Simulation summary

HSE06 predicts that LiPuF6 [R-3] has a theoretical VBM–CBM gap of 3.75 eV.
r2SCAN gives Na2CuF6 [P21/c] a Cu NQCC (absolute value) of 66.2 MHz and a maximum copper nuclear quadrupole resonance (NQR) frequency of 35.3 MHz.
r2SCAN gives K3Ca2NpO6 [C2/m] an electron DOS mass m_de of 7.7 m_e, an effective density of states at the conduction band edge at 300 K of 5.3e+20 cm^-3, an energy difference from the first conduction band to the next with the same spin of 0.01 eV, an opposite-spin CB edge relative to the overall CB minimum of 0.49 eV, a m_h* of 30 m_e and a density-of-states mass m_d* for holes of 12 m_e.
r2SCAN+rVV10 shifted to the HSE06 gap predicts that Cs3Fe2S4 [Pnma] has a zero-frequency electronic refractive index of 2.10, a high-frequency dielectric constant ε_∞ of 4.41, a refractive index n (λ = 589 nm) of 2.24, a birefringence Δn at long wavelengths of 0.205, a birefringence Δn at 589 nm of 0.317 and a constringence of 7.3.
r2SCAN gives EuNiGe [P21/c] an ω_p of 1.89 eV, an rms Fermi velocity ⟨v_F²⟩^(1/2) of 2.30 ×10⁵ m/s, a ρ_0 × λ of 36.1 ×10⁻¹⁶ Ω m², a lowest plasma frequency ω_p of 1.55 eV, a Drude plasma energy (maximum over directions) of 2.21 eV and a product of resistivity and electron mean free path along the most favourable axis of 28.9 ×10⁻¹⁶ Ω m².
r2SCAN gives HfCr4Al [F-43m] a Cr spin moment magnitude (with SOC) of 2.46 μB.
r2SCAN gives BaPtIn2Sn [I4mm] an enthalpy of formation of -0.74 eV atom⁻¹.
r2SCAN predicts that MgZnAl4 [Pmmm] has a color coordinate L* of 94, a CIELAB a* of -1, a b* (CIELAB color) of -1 and a chroma C* of 1.
r2SCAN predicts that Cu2Cr3NbS8 [C2] has an electric field gradient V_zz at Cu of -2.53 ×10²¹ V/m², a (V_xx − V_yy)/V_zz at the Cu site of 0.68, a Cu NQCC (absolute value) of 13.4 MHz, a maximum copper nuclear quadrupole resonance (NQR) frequency of 7.21 MHz, an electric field gradient V_zz at Nb of 1.10 ×10²¹ V/m² and a (V_xx − V_yy)/V_zz at the Nb site of 0.54.
r2SCAN shifted to the HSE06 gap predicts that Zn2InGaO5 [P63/mmc] has a zero-frequency electronic refractive index of 1.92, a high-frequency dielectric constant ε_∞ of 3.67, a refractive index n (λ = 589 nm) of 1.96, a birefringence Δn at long wavelengths of 0.004, a birefringence Δn at 589 nm of 0.002 and a constringence of 22.
r2SCAN predicts that Sc5Ru2 [C2/c] has a ρλ product along the least favorable axis of 40.5 ×10⁻¹⁶ Ω m².
r2SCAN+U gives LuCr4Am3O12 [Pm] a maximum sphere-projected spin moment of 5.39 μB.
r2SCAN gives Cu4AgAl3 [Pmma] a C44 of 74.1 GPa, a C55 of 39.1 GPa and a C66 of 81.8 GPa.
r2SCAN+U+rVV10 predicts that Rb2KCrI6 [R-3] has a per-atom electron population of the occupied Rb(4p) states of 6.0, a band center ε_4p − E_VBM of occupied Rb states of -10.00 eV, a per-atom electron population of the occupied K(3p) states of 6.0, a band center ε_3p − E_VBM of occupied K states of -13.00 eV, a per-atom electron population of the occupied Cr(3d) states of 4.6 and a band center ε_3d − E_VBM of occupied Cr states of -2.20 eV.
r2SCAN gives Cu9Au2Ge [P4/mmm] a per-atom electron population of the occupied Ge(4p) states of 3.4 and an occupied Ge 4p band center relative to the Fermi level of -4.35 eV.
r2SCAN+U predicts that CaTi4O8 [C2/m] has a shear modulus of 58.9 GPa, a Young's modulus of 146 GPa, a Poisson coefficient of 0.24, a ρ of 3.45 g/cm3, a bulk modulus (K) of 82.4 GPa and a universal elastic anisotropy (A_U) of 2.5.